{"formula": "freestanding (011)-oriented monoclinic HfO2 (P21/c) thin film with a thickness of 8 cation layers", "case": "1 O replaced by NH on each surface per 37 Å² cell", "xc": "LDA on r2SCAN+rVV10 geometries", "remark": "not checked against measurements; sensitive to the arrangement of H", "magnitude of the vacuum potential step across the slab [eV]": 0.00}
{"formula": "antipolar orthorhombic (Pbca) HfO2 with Ba on 3.12% of the cation sites and compensating vacancies on 1.56% of the O sites", "case": "clamped to the polar phase's (111) plane at -1% biaxial strain, in its own lowest orientation, one quasi-random Hf31BaO63 cell", "xc": "DFT-LDA", "remark": "not checked against measurements", "energy relative to the polar orthorhombic Pca2_1 film [meV per formula unit]": -23.4}
{"formula": "amorphous InGaZnO4", "case": "In atom (with a share of the trapped electrons; neighbours O at 2.32, 2.37 and 2.51 Å; nearest metal Zn at 3.05 Å; 3.56 Å from the defect) at interstitial H (charge -1; as a hydroxyl; nearest metals Ga at 2.4 Å, In at 2.6 Å, Ga at 2.7 Å, Zn at 2.8 Å and In at 3.3 Å)", "xc": "LAK on r2SCAN geometries", "remark": "such values missed their lab check, which had only other elements; a learned potential made the glass; it may ionize in a larger cell; metals trap two of the electrons, and in HSE06 such forms are almost never as stable as charge +1", "¹¹⁵In NQCC (C_Q) [MHz]": 227, "EFG asymmetry parameter η": 0.86}
{"formula": "anatase TiO2", "sg": "I41/amd", "case": "Al on Ti's site next to interstitial H, charge 0", "xc": "r²SCAN", "remark": "such values missed their lab check", "initial-state O 1s BE shift vs. the perfect crystal (avg. of 2 atoms, 3.2 Å from defect center) [eV]": 0.01, "initial-state O 1s BE shift vs. the perfect crystal (avg. of 2 atoms, 3.3 Å from defect center) [eV]": 0.01, "O 1s EB(defective) − EB(pristine) in the initial-state picture for an atom 3.5 Å from the defect centre [eV]": 0.06, "O 1s EB(defective) − EB(pristine) in the initial-state picture for an atom 4.5 Å from the defect centre [eV]": 0.16, "O 1s EB(defective) − EB(pristine) in the initial-state picture for an atom 4.9 Å from the defect centre [eV]": 0.19}
{"formula": "Rh (elemental rhodium)", "sg": "Fm-3m", "case": "Si at a substitutional site (Si_Rh)", "xc": "RPBE + defect scattering theory", "residual resistivity per atomic percent in the dilute limit [μΩ cm per at.%]": 3.40}
{"formula": "splitting of MoO(CH2CHCH2)* into co-products MoO* and CH2CHCH2* on the (110) face of molybdenum", "xc": "harmonic transition-state theory on RPBE//rev-vdW-DF2", "remark": "no saddle, as the path falls straight to the products", "lg(k_fwd/s⁻¹) at 200 °C": -1.3, "lg(k_fwd/s⁻¹) at 300 °C": 1.1, "lg(k_fwd/s⁻¹) at 400 °C": 2.7, "log10 of the reverse rate coefficient in s⁻¹ per surface site at 300 °C, for unit coverages of the reacting species": 5.3}
{"formula": "ordered Hf0.5Zr0.5O2", "sg": "Pc", "case": "native O interstitial next to H at an interstitial site (O_i–H_i), polar orthorhombic phase, Hf and Zr in alternate (001) planes, charge -1, at a 3-fold site of O, C1 symmetry, local vibrational mode: the highest of 3 found about its light atoms, mainly a stretch of O-H", "xc": "r²SCAN", "remark": "further local modes may be missing; rough, as the stretch pulls hard on its neighbours", "deuterium isotopic shift Δν in the harmonic approximation (D substituted for the defect H) [cm-1]": -891.0, "ν(H)/ν(D) (harmonic, H → D at the defect)": 1.374, "Δω_harm (¹⁶O → ¹⁸O at the defect O) [cm-1]": -10.3}
{"formula": "rutile TiO2 with 2 Al for Ti and 1 O vacancy in 16 formula units", "case": "lowest arrangement found, (100) film at -2% biaxial strain, space group Cm", "xc": "r2SCAN+rVV10", "remark": "not checked against measurements; the rutile cell can't hold a distortion that may lower it", "ECoN(Ti)": 5.6, "maximum atomic displacement of Ti relative to its ideal position [Å]": 0.38, "maximum atomic displacement of O relative to its ideal position [Å]": 0.19}
{"formula": "the aqueous cleavage of the Si-Ge bond of SiH-Ge at a corner of a ten-atom cage cut from silicon and capped with H, as on a (111) face, with Si elsewhere (a cluster model of SiGe) by OH⁻", "case": "3 further explicit waters, etchant at 1 mol/L, direct path with no adduct", "xc": "ωB97M-V/SMD//B3LYP-D4", "remark": "this method missed its lab check; ωB97M-V's barriers for Ge and SiGe are far above those from measured etch rates", "free energy of activation ΔG_act (25 °C, max. rise from reactants or any prior minimum) [kJ mol⁻¹]": 52.7, "per-bond log10 TST rate (rate in s⁻¹) for 1 M etchant at T = 25 °C": 3.6, "Eyring log(k2/M⁻¹ s⁻¹) per bond at 25 °C and infinite dilution": 3.6}
{"formula": "the gas-phase dissociative ionization e⁻ + GeMe2(tBu) → GeMe2⁺ + tBu + 2 e⁻", "xc": "ωB97M-V//ωB97X-D3(BJ)", "remark": "not checked against measurements", "minimum energy thermochemically required for the reaction at 0 K [eV]": 9.49}
{"formula": "initially bare Si0.5Ge0.5(100), with buckled dimers (p(2×2)), after adsorbing 9.8 Br per nm²", "case": "removal of one surface atom as GeBr(g), lateral cell area of 1.23 nm²", "xc": "r2SCAN+rVV10", "remark": "not checked against measurements; a rebuilt layer, which a real surface needn't reach; an upper bound; one random arrangement of the alloy", "ΔE_removal at the most favorable site found, with any ligands drawn from the surface [eV]": 3.89}
{"formula": "gaseous ZrCl2(NH2)2", "case": "name: diamidodichlorozirconium", "xc": "PBE0-D3(BJ)//ωB97X-D3(BJ)", "remark": "not checked against measurements", "vertical ionization energy [eV]": 9.68, "IE_ad [eV]": 8.91, "adiabatic electron affinity Eea [eV]": 0.46, "vertical photodetachment energy of the anion [eV]": 1.08}
{"formula": "wurtzite GaN", "sg": "P63mc", "case": "Mn on Ga's site, charge +2, spin 1, about C3v symmetry, nucleus: N with 1 Mn at 1.81 Å and 3 Ga at 2.04 Å, 1.81 Å from the atom with the most spin, mean of 4 alike", "xc": "HSE", "¹⁴N HFC principal value Aii (lowest in magnitude) [MHz]": -0.71, "principal component of A(¹⁴N) with the second-largest magnitude [MHz]": -0.88, "principal ¹⁴N hyperfine coupling constant of largest magnitude [MHz]": -8.39, "core-polarization correction to the ¹⁴N Fermi-contact hyperfine coupling [MHz]": 2.41}
{"formula": "gas-phase dissociation VO(OiPr)3⁺ → V(OiPr)3⁺ + O", "xc": "ωB97M-V//ωB97X-D3(BJ)", "remark": "not checked against measurements", "fragmentation energy at 0 K [eV]": 3.24}
{"formula": "GaN(0001)-(2×2)-Ga_ad, clean surface", "case": "neutral C atom on N's site, 1.05 nm² slab cell", "xc": "rev-vdW-DF2//r2SCAN+rVV10", "remark": "r2SCAN+rVV10 missed its lab check; the polar slab has an unscreened field", "segregation energy, 6th atomic layer → 2nd atomic layer (negative = favourable) [eV]": -0.63, "segregation energy from layer 6 to layer 4, negative if favorable [eV]": -0.29}
{"formula": "SiCl2CH2CHCH2* dissociation to SiClCH2CHCH2* + Cl* on Si-terminated IrSi(011) (cell axes ordered b < a < c)", "xc": "RPBE//rev-vdW-DF2", "remark": "no saddle was found on the path", "activation energy along the proposed path, from the adsorbed reactant [eV]": 0.18}
{"formula": "zinc-blende ZnS(110), with one H2S for each top Zn, a third of them split into SH and H", "case": "band of the S-H stretch of SH2 bonded to Zn (the 5th highest in wavenumber of 6 such; one mode per cell), 1.2 nm² cell", "xc": "r2SCAN+rVV10", "remark": "not checked against measurements", "absolute IR intensity A per cell (E-field perpendicular to the surface) [km/mol]": 37}
{"formula": "otherwise H-passivated (110) surface of Si", "case": "band of the Si-H stretch of SiH bonded to Ge and two Si (one mode per cell) at the reacting site after the step Si2H6(g) → Si2H5* + H* (at two bonded surface atoms (bare Ge and bare Ge)), lateral cell size 1.3 nm²", "xc": "GGA-PBEsol", "remark": "the product may have lower forms", "d_avg of the bonds involved in the stretching mode [Å]": 1.508}
{"formula": "electron-impact dissociative attachment of SCl3 gas forming SCl2 and Cl⁻", "xc": "CCSD(T)//ωB97X-D3(BJ)", "remark": "not checked against measurements", "minimum energy thermochemically required for the reaction at 0 K [eV]": -2.92}
{"formula": "η2-CuAl", "xc": "optB88-vdW//rev-vdW-DF2", "formation energy per atom [eV per atom]": -0.2, "measured": "formation enthalpy -9.8 kcal/mol (298 K)"}
{"formula": "Zr-doped m-HfO2 (P21/c), 50 cat% Zr", "case": "fully relaxed, single Hf16Zr16O64 SQS", "xc": "GGA-PBEsol", "remark": "not checked against measurements", "relative energy (polar Pca2_1 phase = 0) [meV per formula unit]": -56.5}
{"formula": "wurtzite beryllium monoxide", "case": "substitutional B impurity at the O site (B_O)", "xc": "r²SCAN", "remark": "the spin is unsure; this charge state isn't settled", "local magnetic moment on the B atom in charge state +2, within its PAW sphere [μ_B]": 0.39, "local magnetic moment on the B atom in charge state 0, within its PAW sphere [μ_B]": 1.09, "local magnetic moment on the B atom in charge state -1, within its PAW sphere [μ_B]": 0.69}
{"formula": "gaseous RhCp(C4H6)", "case": "name: (butadiene)(cyclopentadienyl)rhodium", "xc": "ωB97M-V without VV10//ωB97X-D3(BJ)", "dipole moment [D]": 0.81}
{"formula": "beta-gallium sesquioxide", "sg": "C2/m", "case": "substitutional Te impurity at the O site (Te_O), O site with 4 Ga ligands, mean bond length 2.01 Å, net spin moment 0 μB when the charge is +6 and 1 μB when it is +5, metastable geometry at charge +5", "xc": "r²SCAN", "remark": "it has rearranged away from the named sites; the same atoms are lower as another defect; one charge is never the lowest (negative U); an unsure charge correction; the host also self-traps holes; such barriers missed their lab check, and real ones can be far lower", "classical thermal barrier for hole capture from the 1D configuration-coordinate model, starting charge state +5 [eV]": 0.15}